Calculated properties

crystal; space group; case; functional; remark; result
Ba₂CuTeO₆; I4/mmm, no. 139; Se dopant on a Te site, substituted fraction x = 1/4; DFT (r2SCAN); -; substitution energy 2.67 eV
HfPd₈Al₂; Immm, no. 71; (001) surface plane, 12.2 Å thin film; DFT-PBEsol; -; work function 4.79 eV
ordered Hf₀.₅Zr₁.₅Co₂Zn; C2, no. 5; -; DFT (r2SCAN); -; volume 15.5 Å³ per atom
NaPSe₃; C2/m, no. 12; -; DFT-PBEsol; -; formation energy -0.41 eV per atom
Cu₂Te; C2/m, no. 12; S dopant on a Te site, substituted fraction x = 1/8; GAM; -; density of states within about 0.4 eV of the Fermi level 0.213 states/eV per atom
TlNiGaF₆; P312, no. 149; (11-20) surface plane, 5.2 Å thin film; HISS; -; net magnetic moment 0.22 μB per atom
ordered In₀.₇₅Ga₀.₂₅N; I-42m, no. 121; Sn dopant on an In site (site 2 of 2), doped with 8.33% tin; hybrid DFT (HSE06); -; "theoretical widest gap near the Fermi level 0.671 eV; theoretical gap between filled and empty levels 0.000 eV"
Au2Al; I41/amd; (001) surface, 22.8 Å film; DFT-PBEsol; -; density of states within about 0.2 eV of the Fermi level 0.310 states/eV per atom
Ta₂Mo; C2/m, no. 12; (100) surface plane, 4.0 Å thin film; DFT (r2SCAN); doubtful; density of states within about 0.2 eV of the Fermi level 1.415 states/eV per atom
Ti3Pd2; P4/mmm; (101) surface, 11.2 Å film; DFT-PBEsol; -; "density of states within about 0.2 eV of the Fermi level 1.254 states/eV per atom; spin polarisation near the Fermi level 8.16 %; largest spin moment on one atom 0.874 μB"
Mg2SeTe; R3m; (11-20) surface, 19.7 Å film; hybrid DFT (HSE06); -; theoretical band gap 2.93 eV
CaCuIn₂; Cmcm, no. 63; Sr dopant on a Ca site, substituted fraction x = 1/8; AM05; doubtful: it includes the strain energy of another functional's geometry; substitution energy 0.11 eV
W₃ReS₄Se₄; Pmm2, no. 25; neutral Se-on-W antisite defect (site 1 of 3), 24-atom supercell, elemental reference states; DFT (r2SCAN); doubtful: it includes the strain energy of another functional's geometry; formation energy 5.51 eV
PtGe₂; Pnnm, no. 58; (110) surface plane, 4.2 Å thin film; DFT-PBEsol; -; surface energy 1.04 J/m²
ZrCuAl₂; C2/m, no. 12; -; DFT (r2SCAN); -; "lattice constant a 9.148 Å; lattice constant b 5.281 Å; lattice constant c 8.518 Å"
Na2Li2ZrS2O2; C2/m; -; DFT (r2SCAN); -; theoretical band gap 1.89 eV
ordered MgZr₀.₅Ti₀.₅; P4mm, no. 99; (110) surface plane, 8.4 Å thin film; PET-OMAD-S (machine-learned potential); -; surface energy 1.22 J/m²
Au7CuAl2; I4/mmm; (100) surface, 8.3 Å film; WC; -; theoretical band gap 0.00 eV
Rb₅AgAs₂; R-3m, no. 166; Se dopant on an As site, substituted fraction x = 1/8; DFT (LDA); -; theoretical gap between filled and empty levels 0.000 eV
Au12CuIn3; P4/mmm; neutral In vacancy (site 2 of 2), 32-atom cell, from the pure elements; DFT (r2SCAN); -; formation energy 0.73 eV
MnGa2O4; C2/m; (110) surface, 5.7 Å film; hybrid DFT (HSE06); not the ground state; electron affinity 3.44 eV
LaZnC; C2/m; Cu substituting for Zn, 1 in 8; DFT-PBEsol; -; density of states within about 0.4 eV of the Fermi level 0.695 states/eV per atom
WInO₄; C2/m, no. 12; -; hybrid DFT (HSE06); -; "density 8.421 g/cm³; mean distance to the nearest neighbour 1.973 Å; lattice constant a 9.715 Å; lattice constant b 6.057 Å; lattice constant c 4.865 Å; β of the conventional cell 92.36 °"
wolframite-type InVO₄; P2/c, no. 13; (001) surface plane, 7.4 Å thin film; DFT (r2SCAN); -; ionization potential 6.71 eV
Fe3Ni; Immm; -; PET-OMat-S (machine-learned potential); -; volume 11.5 Å³ per atom
Ag3I2ClBr6; C2/m; -; r2SCAN+D3(BJ); -; hole mass (harmonic mean over directions) 1.110 m_e
Sr₂Ca₂In₂N; I4₁/amd, no. 141; -; hybrid DFT (HSE06); doubtful: it includes the strain energy of another functional's geometry; formation energy -0.59 eV per atom
KRb₂Tl₃I₆; C2/m, no. 12; -; PET-OMAD-S (machine-learned potential); -; volume 43.5 Å³ per atom
V4CrMn; P4/mmm; (110) surface, 8.1 Å film; hybrid DFT (HSE06); -; work function 4.83 eV
ZrTa₂Ir₉; P4/mmm, no. 123; neutral vacancy on the Ir sublattice (site 3 of 4), 24-atom simulation cell; hybrid DFT (HSE06); -; density of states within about 0.4 eV of the Fermi level 0.403 states/eV per atom
MnFe₃Ni₄; P2/m, no. 10; neutral vacancy on the Fe sublattice (next to 3 Fe, 1 Mn and 8 Ni), 32-atom simulation cell; hybrid DFT (HSE06); -; "density of states within about 0.4 eV of the Fermi level 0.342 states/eV per atom; spin polarisation near the Fermi level -37.51 %; net spin moment of the cell 58.91 μB; largest spin moment on one atom 3.894 μB"
TiTa₂NbC₄; P4mm, no. 99; -; DFT (r2SCAN); -; volume 10.9 Å³ per atom